Simulation summary

Crystal	Case	Theory	Remark	Result
amorphous form of InGaZnO4	O atom (neighbours Ga at 1.83 Å (which has 4 O), Zn at 1.95 Å (4 O), In at 2.06 Å (5 O); 2.53 Å from the defect) at an O vacancy (charge 0; the missing O was bonded to 1 In and 2 Zn; nearest metals Zn at 1.9 Å, In at 1.9 Å, Zn at 2.3 Å, Ga at 2.8 Å and Ga at 3.0 Å), broadening of 1 eV, energy axis shifted so the ZnO peak matches experiment	r²SCAN with half a core hole	such values missed their lab check; a learned potential made the glass	onset of the O K-edge absorption (where the cross-section reaches 0.25 Mb) 531.37 eV; centroid of the O K-edge absorption (over 528 to 548 eV) 538.59 eV; peak energy of the O K-edge absorption (1st of 3 peaks) 533.4 eV; peak energy of the O K-edge absorption (2nd of 3 peaks) 538.7 eV; peak energy of the O K-edge absorption (3rd of 3 peaks) 543.7 eV
In-Ga-O in the amorphous phase (In:Ga at. ratio 1:1)	O atom (neighbours Ga at 1.90 Å (which has 4 O), Ga at 1.92 Å (5 O), In at 2.07 Å (5 O)), pristine structure from quench run 1, 1 eV line broadening, absolute energy scale set by the measured peak of ZnO	LAK with a full core hole on r²SCAN geometries	such values missed their lab check; a learned potential made the glass	onset of the O K-edge absorption (where the cross-section reaches 0.25 Mb) 531.60 eV; centroid of the O K-edge absorption (over 528 to 548 eV) 538.76 eV; peak energy of the O K-edge absorption (1st of 3 peaks) 534.2 eV; peak energy of the O K-edge absorption (2nd of 3 peaks) 538.4 eV; peak energy of the O K-edge absorption (3rd of 3 peaks) 544.8 eV
amorphous In-Ga-Zn-O (In:Ga:Zn = 4:1:1)	O atom (neighbours Ga at 2.05 Å (which has 5 O), In at 2.11 Å (5 O), In at 2.24 Å (6 O), In at 2.29 Å (6 O)), pristine structure from quench run 1, 1 eV line broadening, absolute energy scale set by the measured peak of ZnO	r²SCAN with a full core hole	such values missed their lab check; a learned potential made the glass	onset of the O K-edge absorption (where the cross-section reaches 0.25 Mb) 531.78 eV; centroid of the O K-edge absorption (over 528 to 548 eV) 538.26 eV; peak energy of the O K-edge absorption (1st of 2 peaks) 533.3 eV; peak energy of the O K-edge absorption (2nd of 2 peaks) 538.4 eV
amorphous form of In2O3	O atom (neighbours In at 2.09 Å (which has 6 O), In at 2.09 Å (5 O), In at 2.23 Å (5 O); 3.59 Å from the defect) at an O vacancy (charge +2; the missing O was bonded to 3 In; nearest metals In at 2.5 Å, In at 2.9 Å, In at 3.2 Å, In at 3.6 Å and In at 3.8 Å), broadening of 1 eV, energy axis shifted so the ZnO peak matches experiment	LAK with a full core hole on r²SCAN geometries	such values missed their lab check; a learned potential made the glass; includes a lasting rearrangement of the glass	onset of the O K-edge absorption (where the cross-section reaches 0.25 Mb) 530.97 eV; centroid of the O K-edge absorption (over 528 to 548 eV) 538.11 eV; peak energy of the O K-edge absorption (1st of 4 peaks) 532.7 eV; peak energy of the O K-edge absorption (2nd of 4 peaks) 536.4 eV; peak energy of the O K-edge absorption (3rd of 4 peaks) 538.1 eV; peak energy of the O K-edge absorption (4th of 4 peaks) 545.2 eV
amorphous In-Ga-Zn-O (In:Ga:Zn = 3:1:2)	O atom (of a hydroxyl; neighbours In at 2.32 Å (which has 6 O), In at 2.34 Å (6 O), In at 2.36 Å (6 O); H at 0.972 Å; 0.97 Å from the defect) at interstitial H (charge +1; as a hydroxyl; nearest metals In at 2.6 Å, In at 2.6 Å, In at 2.7 Å, In at 3.1 Å and In at 3.3 Å), broadening of 1 eV, energy axis shifted so the ZnO peak matches experiment	r²SCAN with half a core hole	such values missed their lab check; a learned potential made the glass	onset of the O K-edge absorption (where the cross-section reaches 0.25 Mb) 533.03 eV; centroid of the O K-edge absorption (over 528 to 548 eV) 539.21 eV; peak energy of the O K-edge absorption (1st of 3 peaks) 535.4 eV; peak energy of the O K-edge absorption (2nd of 3 peaks) 538.3 eV; peak energy of the O K-edge absorption (3rd of 3 peaks) 540.7 eV
In-Zn-O in the amorphous phase (In:Zn at. ratio 1:3)	O atom (neighbours Zn at 1.98 Å (which has 4 O), In at 2.10 Å (5 O), In at 2.13 Å (5 O), In at 2.40 Å (6 O)), pristine structure from quench run 1, 1 eV line broadening, absolute energy scale set by the measured peak of ZnO	LAK with a full core hole on r²SCAN geometries	such values missed their lab check; a learned potential made the glass	onset of the O K-edge absorption (where the cross-section reaches 0.25 Mb) 531.74 eV; centroid of the O K-edge absorption (over 528 to 548 eV) 538.20 eV; peak energy of the O K-edge absorption (the only peak) 536.4 eV
amorphous In-Ga-Zn oxide (In:Ga:Zn = 10:1:1)	O atom (neighbours Ga at 2.05 Å (which has 6 O), In at 2.13 Å (6 O), In at 2.15 Å (5 O), In at 2.19 Å (6 O)), defect-free, quenched sample 3, 1 eV broadening, energy scale calibrated to ZnO's measured peak	LAK with a full core hole on r²SCAN geometries	such values missed their lab check; a learned potential made the glass	onset of the O K-edge absorption (where the cross-section reaches 0.25 Mb) 531.94 eV; centroid of the O K-edge absorption (over 528 to 548 eV) 538.54 eV; peak energy of the O K-edge absorption (1st of 3 peaks) 533.4 eV; peak energy of the O K-edge absorption (2nd of 3 peaks) 535.7 eV; peak energy of the O K-edge absorption (3rd of 3 peaks) 539.4 eV
amorphous In-Ga-Zn-O (In:Ga:Zn = 4:2:3)	O atom (neighbours Zn at 1.91 Å (which has 4 O), Zn at 2.04 Å (5 O), In at 2.12 Å (6 O)), quenched configuration 4, free of defects, after an energy-lowering rearrangement, broadening width 1 eV, measured ZnO peak used as the energy calibration standard	r²SCAN with a full core hole	such values missed their lab check; a learned potential made the glass	onset of the O K-edge absorption (where the cross-section reaches 0.25 Mb) 531.29 eV; centroid of the O K-edge absorption (over 528 to 548 eV) 538.50 eV; peak energy of the O K-edge absorption (1st of 2 peaks) 533.8 eV; peak energy of the O K-edge absorption (2nd of 2 peaks) 540.3 eV
amorphous In-Ga oxide (In:Ga = 3:1)	O atom (neighbours In at 2.11 Å (which has 4 O), In at 2.19 Å (6 O), In at 2.27 Å (6 O), In at 2.45 Å (5 O); 2.59 Å from the defect) at an O vacancy (charge +2; the missing O was bonded to 3 In; nearest metals In at 2.3 Å, In at 2.5 Å, In at 2.6 Å, In at 2.6 Å and Ga at 3.5 Å), 1 eV broadening, energy scale calibrated to ZnO's measured peak	r²SCAN with half a core hole	such values missed their lab check; a learned potential made the glass	onset of the O K-edge absorption (where the cross-section reaches 0.25 Mb) 530.66 eV; centroid of the O K-edge absorption (over 528 to 548 eV) 537.73 eV; peak energy of the O K-edge absorption (1st of 4 peaks) 533.2 eV; peak energy of the O K-edge absorption (2nd of 4 peaks) 536.9 eV; peak energy of the O K-edge absorption (3rd of 4 peaks) 538.6 eV; peak energy of the O K-edge absorption (4th of 4 peaks) 545.0 eV
amorphous form of Ga2O3	O atom (neighbours Ga at 1.83 Å (which has 4 O), Ga at 1.93 Å (4 O), Ga at 2.02 Å (5 O); 2.38 Å from the defect) at an O vacancy (charge 0; the missing O was bonded to 4 Ga; nearest metals Ga at 1.4 Å, Ga at 2.0 Å, Ga at 2.1 Å, Ga at 2.2 Å and Ga at 3.4 Å), broadening of 1 eV, energy axis shifted so the ZnO peak matches experiment	r²SCAN with half a core hole	such values missed their lab check; a learned potential made the glass	onset of the O K-edge absorption (where the cross-section reaches 0.25 Mb) 532.34 eV; centroid of the O K-edge absorption (over 528 to 548 eV) 539.10 eV; peak energy of the O K-edge absorption (1st of 3 peaks) 534.0 eV; peak energy of the O K-edge absorption (2nd of 3 peaks) 537.9 eV; peak energy of the O K-edge absorption (3rd of 3 peaks) 540.2 eV
In-Zn-O in the amorphous phase (In:Zn at. ratio 1:1)	O atom (neighbours Zn at 1.96 Å (which has 4 O), In at 2.03 Å (5 O), In at 2.13 Å (5 O); 2.53 Å from the defect) at an O vacancy (charge +2; the missing O was bonded to 4 In; nearest metals In at 2.1 Å, In at 2.3 Å, In at 2.6 Å, In at 2.7 Å and Zn at 3.0 Å), broadening of 1 eV, energy axis shifted so the ZnO peak matches experiment	r²SCAN with half a core hole	such values missed their lab check; a learned potential made the glass; includes a lasting rearrangement of the glass	onset of the O K-edge absorption (where the cross-section reaches 0.25 Mb) 530.48 eV; centroid of the O K-edge absorption (over 528 to 548 eV) 538.32 eV; peak energy of the O K-edge absorption (1st of 5 peaks) 533.6 eV; peak energy of the O K-edge absorption (2nd of 5 peaks) 536.4 eV; peak energy of the O K-edge absorption (3rd of 5 peaks) 539.7 eV; peak energy of the O K-edge absorption (4th of 5 peaks) 542.4 eV
amorphous In-Ga-Zn oxide (In:Ga:Zn = 3:1:1)	O atom (neighbours In at 2.01 Å (which has 5 O), In at 2.07 Å (5 O), In at 2.08 Å (6 O); 2.83 Å from the defect) at an O vacancy (charge 0; the missing O was bonded to 3 In; nearest metals In at 1.7 Å, In at 1.8 Å, In at 2.2 Å, In at 3.2 Å and Ga at 3.6 Å), 1 eV broadening, energy scale calibrated to ZnO's measured peak	r²SCAN with half a core hole	such values missed their lab check; a learned potential made the glass	onset of the O K-edge absorption (where the cross-section reaches 0.25 Mb) 530.82 eV; centroid of the O K-edge absorption (over 528 to 548 eV) 538.77 eV; peak energy of the O K-edge absorption (1st of 3 peaks) 533.2 eV; peak energy of the O K-edge absorption (2nd of 3 peaks) 535.4 eV; peak energy of the O K-edge absorption (3rd of 3 peaks) 539.9 eV
amorphous In-Ga-Zn-O (In:Ga:Zn = 1:1:4)	O atom (neighbours Zn at 1.89 Å (which has 4 O), Zn at 1.99 Å (4 O), Zn at 2.03 Å (4 O), Zn at 2.08 Å (4 O)), pristine structure from quench run 4, 1 eV line broadening, absolute energy scale set by the measured peak of ZnO	r²SCAN with a full core hole	such values missed their lab check; a learned potential made the glass	onset of the O K-edge absorption (where the cross-section reaches 0.25 Mb) 532.11 eV; centroid of the O K-edge absorption (over 528 to 548 eV) 538.45 eV; peak energy of the O K-edge absorption (1st of 2 peaks) 534.3 eV; peak energy of the O K-edge absorption (2nd of 2 peaks) 541.2 eV